Calculated properties

We ran r2SCAN meta-GGA on PdCoMg2 (space group Fm-3m, cubic) and found that its crystallographic density Dx is 5.77 g/cm³, its energy above the convex hull of competing phases is 161 meV per atom, its cohesive energy of the solid is 3.30 eV atom⁻¹ and its N(EF) is 0.34 per eV per atom.